| formula | system | method | remark | result |
|---|---|---|---|---|
| bare Mo(110) | reaction Mo(CO)6 → Mo(CO)6* (between the inhibitors) at a full inhibitor layer of C6H6 (bound by C6H6 → C6H5* + ½ H2; 2.6 per nm²), 1.54 nm² cell, gas at 10 Pa | transition-state theory on optB88-vdW//r2SCAN+rVV10 | not checked against measurements; from a constrained structure, not a true saddle; the inhibitors move aside, over an unknown barrier; the top may be a constrained point on the way into the layer; with estimated vibrations | Arrhenius activation energy of the reaction from the adsorbed state (250 °C) 0.61 eV; log10 of the rate constant of the reaction from the adsorbed state in s⁻¹ (250 °C) 4.9; log10 of the reverse rate constant in s⁻¹ (250 °C) -10.6; log10 of the reaction probability per collision (250 °C) -6.6 |
| SiOCH, modeled as methylated amorphous SiO$_2$ with 2.8 Si-CH$_3$ and 1.4 OH per nm² | reaction Si(nBu)(OH)3 → C4H11O3Si* + H* (by O-H scission, opening one of the surface's Si-O bonds; Si(nBu)(OH)3 = butyltrihydroxysilane), 1.45 nm² supercell, gas pressure 10 Pa | transition-state theory on optB88-vdW//r2SCAN+rVV10 | r2SCAN+rVV10 missed its lab check on sticking probabilities; one patch of a glass that a learned potential made; the slab may have a lower form | Arrhenius activation energy of the reaction from the adsorbed state (250 °C) 0.92 eV; log10 of the rate constant of the reaction from the adsorbed state in s⁻¹ (250 °C) 3.6; log10 of the reverse rate constant in s⁻¹ (250 °C) 1.6; log10 of the forward rate per site in s⁻¹, ignoring the reverse reaction (250 °C) 0.2 |
| bare Cu(111) | reaction RuO4 → RuO3* + O* at a full inhibitor layer of CF3COOH (bound by CF3COOH → C2O2F3* + ½ H2; 6.1 per nm²), less one molecule per cell,, 1.48 nm² cell, gas at 10 Pa | transition-state theory on optB88-vdW//r2SCAN+rVV10 | not checked against measurements; the inhibitors move aside, over an unknown barrier; with estimated vibrations | Arrhenius activation energy of the reaction from the adsorbed state (250 °C) 1.05 eV; log10 of the rate constant of the reaction from the adsorbed state in s⁻¹ (250 °C) 3.1; log10 of the reverse rate constant in s⁻¹ (250 °C) 9.0; log10 of the forward rate per site in s⁻¹, ignoring the reverse reaction (250 °C) 3.0 |
| a-Al$_2$O$_3$ (7.2 OH/nm²) | reaction O-H* + MoCl5 → O-MoCl4* + HCl at a full inhibitor layer of acetylacetone (enol) (bound by Hacac + OH* → C5H7O2* + H2O; 3.6 per nm²), less one molecule per cell,, 1.11 nm² supercell, gas pressure 10 Pa | transition-state theory on HSE06-D3(BJ)//r2SCAN+rVV10 | not checked against measurements; from a constrained structure, not a true saddle; one patch of a glass that a learned potential made; the slab has a lower form; the top may be a constrained point on the way into the layer; with estimated vibrations | Arrhenius activation energy of the reaction from the adsorbed state (400 °C) 0.39 eV; log10 of the rate constant of the reaction from the adsorbed state in s⁻¹ (400 °C) 7.4; log10 of the reaction probability per collision (400 °C) -4.7 |